| compound | space group | case | method | remark | result |
|---|---|---|---|---|---|
| GdCu4In | F-43m | neutral Cu-on-In antisite, 24-atom cell | PBEsol+SOC | doubtful | total magnetization of the cell 28.26 μB; maximum local spin moment 6.759 μB; largest orbital moment magnitude on any atom 0.047 μB |
| Co3B2O6 | Pnnm | In(Co) center (site 2 of 2), 1/12 substitution | r2SCAN+rVV10 | not the ground state | total magnetization of the cell 32 μB; maximum local spin moment 2.656 μB |
| MoSSe | - | P(S) center in a sheet, 1/12 substitution | r2SCAN meta-GGA | - | total magnetization of the cell 1 μB; maximum local spin moment 0.252 μB |
| FrCuCl3 | C2/c | neutral V(Cl) center (5-fold site), 30-atom simulation cell | r2SCAN+D3(BJ) | - | total magnetization of the cell 5 μB; maximum local spin moment 0.574 μB |
| Ag2Cu2O3 | Fddd | As(O) center (next to 4 Cu), 1/12 substitution | HSE06 hybrid DFT | - | total magnetization of the cell 3 μB; maximum local spin moment 0.672 μB |
| Ba3NiO4 | R-3c | Se(O) center (next to 6 Ba), 1/16 substitution | r2SCAN meta-GGA | - | total magnetization of the cell 8 μB; maximum local spin moment 1.440 μB |
| Cr2Si2O7 | C2/m | neutral V(O) center (site 3 of 3), 33-atom simulation cell | r2SCAN+rVV10 | not the ground state | total magnetization of the cell 18 μB; maximum local spin moment 2.755 μB |
| Ruddlesden–Popper Sr3Ti2O7 | I4/mmm | Bi substituting for Ti, 1 in 8 | r2SCAN+D3(BJ)-ATM | doubtful: the moment doesn't fit the electron count, so bands are partly filled on this k-mesh | total magnetization of the cell 0.778 μB; maximum local spin moment 0.145 μB |
| Ba6S5Te | C2/m | Bi substituting for Te, 1 in 4 | DFT (PBEsol) | - | total magnetization of the cell 1 μB; maximum local spin moment 0.508 μB |
| Ti4Cu2O | Fd-3m | In(Cu) center, 1/8 substitution | HSEsol | - | total magnetization of the cell 6.507 μB; maximum local spin moment 0.580 μB |
| chalcopyrite ZnSiAs2 | I-42d | Nb substituting for Zn, 1 in 10 | optB86b-vdW | - | total magnetization of the cell 0.999 μB; maximum local spin moment 0.582 μB |
| Ga2Al2B3P7 | Cm | neutral P(B) center (site 3 of 3), 42-atom simulation cell | PBE0 | - | total magnetization of the cell 0.000 μB; maximum local spin moment 0.000 μB |
| AgAlTe2 | I-42d | Ru substituting for Ag, 1 in 8 | r2SCAN meta-GGA | - | total magnetization of the cell 3 μB; maximum local spin moment 2.147 μB |
| Na3Ag3Mn3Te5S | P31m | middle pair | r2SCAN+rVV10 | not the ground state | total magnetization of the cell 30 μB; maximum local spin moment 4.484 μB |
| KGeO6I | P312 | neutral I(Ge) center, 54-atom simulation cell | GAM | doubtful: the moment doesn't fit the electron count, so bands are partly filled on this k-mesh | total magnetization of the cell 0.694 μB; maximum local spin moment 0.035 μB |
| In3Al5N8 | Cm | neutral V(In) center (site 3 of 3), 48-atom simulation cell | AM05 | - | total magnetization of the cell 3 μB; maximum local spin moment 0.445 μB |